Simulation summary

Within MACE-MPA-0 (machine-learned potential), the (100) surface of CeRuAsO [P4/nmm] (6.1 Å film) is found to have a surface energy of 1.37 J/m².

Within PET-MAD-S 1.6 (machine-learned potential), a (100)-oriented orthorhombic Ga2 Hf1 Pd1 surface [Pnma, No. 62] (13.0-Å-thick slab) is found to have a surface energy of 1.79 J/m².

Within MACE-MPA-0 (machine-learned potential), a (110)-oriented cubic Co1 Ge1 Sn1 surface [F-43m, No. 216] (6.2-Å-thick slab) is found to have a surface energy of 0.92 J/m².

Within DFT (LDA), a (100)-oriented tetragonal Ag1 Hf1 Zr1 surface [I4mm, No. 107] (6.4-Å-thick slab) (remark: doubtful: it includes the strain energy of another functional's geometry) is found to have a surface energy of 2.05 J/m².

Within PET-OMat-S (machine-learned potential), a (11-20)-oriented hexagonal Co1 Mo1 Ru2 surface [P-6m2, No. 187] (6.7-Å-thick slab) is found to have a surface energy of 2.58 J/m².

Within BEEF-vdW, a (010)-oriented orthorhombic Bi2 Ca1 O4 surface [Fdd2, No. 43] (8.9-Å-thick slab) (remark: doubtful: it includes the strain energy of another functional's geometry) is found to have a surface energy of 0.59 J/m².

Within HISS, the (11-20) surface of BaSrPd2P2 [P-3m1] (6.2 Å film) (remark: doubtful: it includes the strain energy of another functional's geometry) is found to have a surface energy of 0.93 J/m².

a (10-11)-oriented trigonal Al2 Ba1 O8 Ti2 surface [P-3, No. 147] (4.1-Å-thick slab) was studied in rigid-ion Morse (force field), where its surface energy equals 1.04 J/m².

Within MACE-MPA-0 (machine-learned potential), a (100)-oriented tetragonal Al3 Ir1 La1 surface [I4mm, No. 107] (6.4-Å-thick slab) is found to have a surface energy of 1.22 J/m².

Within BEEF-vdW, the (100) surface of MgLu2Ge2 [P4/mbm] (7.1 Å film) (remark: doubtful: it includes the strain energy of another functional's geometry) is found to have a surface energy of 1.37 J/m².

a (100)-oriented tetragonal C3 Nb2 Ta1 surface [P4/nmm, No. 129] (4.7-Å-thick slab) was studied in optB88-vdW (remark: doubtful: it includes the strain energy of another functional's geometry), where its surface energy equals 3.55 J/m².

Within DFT (r2SCAN), the (010) surface of Fr2Tl3I5 [C2/m] (5.1 Å film) is found to have a surface energy of 0.11 J/m².